Computed values

BEEF-vdW gives Ag₅ZnAs (P4/mmm, #123) a calculated VBM–CBM gap of 0.0 eV.
optB86b-vdW predicts that ScNbSi (P4/nmm, #129) has a calculated VBM–CBM gap of 0.0 eV.
vdW-DF3-opt1 gives a slab cut parallel to the (001) plane of Mo₂Pd₃ (about 10 Å thick ({100} on the underlying cubic axes), with Ag for the outermost Pd) a calculated VBM–CBM gap of 0.0 eV.
DFT (LDA) gives Mo₃S₄Te₂ (Cm, #8) a calculated VBM–CBM gap of 0.5 eV.
hybrid DFT (HSE06) gives MgTaRh₂(100) surface (I4/mmm, #139) (4.2 Å film) a calculated VBM–CBM gap of 0.0 eV.
hybrid DFT (HSE06) predicts that MgRh₂ (P6₃/mmc, #194) has a calculated VBM–CBM gap of 0.0 eV.
hybrid DFT (HSE06) gives AgIn₂Te₃I(010) surface (Cm, #8) (6.7 Å film) a calculated VBM–CBM gap of 1.2 eV.
vdW-DF-cx predicts that Y₂VAsO₈ (I4̄m2, #119) has a calculated VBM–CBM gap of 3.5 eV.